reduced-density amorphous InGaZnO4 (ρ = 5.24 g cm⁻³), 12 O atoms (those within 4 Å of the defect) at an O vacancy (charge 0; the missing O was bonded to 2 Ga and 2 Zn; nearest metals Ga at 1.5 Å, Ga at 1.6 Å, Zn at 2.5 Å, Zn at 3.3 Å and Zn at 3.6 Å)
functional: r2SCAN
remark: not checked against measurements; a learned potential made the glass
mean initial-state ΔE_B(O 1s) relative to the same atoms with no defect: -0.19 eV